DFT results

When the elementary step CCHCHCHCCHCHC* + O* → CCHCHCCCHCHC* + OH* on Pt(111) is calculated with rev-vdW-DF2 (remark: this method missed its lab check), the ΔE‡ from the separately adsorbed reactants is 1.05 eV.

We ran r2SCAN+rVV10//rev-vdW-DF2 on the reaction Rh(acac)(CO)2* + O* → Rh(CO)2* + CH3C(O)2CHC(CH3)O* on Rh(100) (acac: acetylacetonate) (remark: the same calculation in rev-vdW-DF2 missed its lab check; only an estimate, as no saddle converged) and found that its ΔE‡ from the separately adsorbed reactants is 2.79 eV.

When the reaction Ir(EtCp)(CO)2* + O* → Ir(EtCp)(CO)* + CO2* on Ir(111) precovered with 7.4 O per nm² (in-plane cell area 1.61 nm²) is calculated with r2SCAN+rVV10//rev-vdW-DF2 (remark: the same calculation in rev-vdW-DF2 missed its lab check on clean surfaces' barriers), the ΔE‡ from the separately adsorbed reactants is 1.87 eV.

We ran rev-vdW-DF2 on the reaction Ru(C6H6)(chd)* + O* → Ru(chd)* + cyclo[CH(O)CHCHCHCHCH]* on Ru(10-11) (chd: 1,3-cyclohexadiene) (remark: this method missed its lab check; only an estimate, as no saddle converged) and found that its ΔE‡ from the separately adsorbed reactants is 1.07 eV.